First-principles data

r²SCAN+rVV10 predicts that Ba2InNbO6 in P4mm has a D_calc of 6.71 g/cm^3, an energy relative to competing phases of 19 meV/atom and a cohesive energy of 6.06 eV atom⁻¹.
r²SCAN+rVV10 gives the (310) face of CaPb3Te4 in Pm-3m a surface energy γ of 0.5 J/m2.
r2SCAN meta-GGA gives CoCuAl3 in P3m1 (spin-orbit: if heavy) a r2SCAN resistivity of a square wire of width 8 nm at 300 K, including any spin-orbit correction of 23.6 uOhm cm.
HSE06 hybrid DFT gives Cu2Ga4Te7 in C2 a theoretical minimum direct energy gap of 1.41 eV, a D_calc of 5.67 g/cm^3 and an energy relative to competing phases of -2 meV/atom. When Cu2Ga4Te7 (sphalerite, F-43m) is measured, the optical gap is 1.04 eV (300 K, absorption) and the density is 5.84 g/cm³ (directly measured, not X-ray).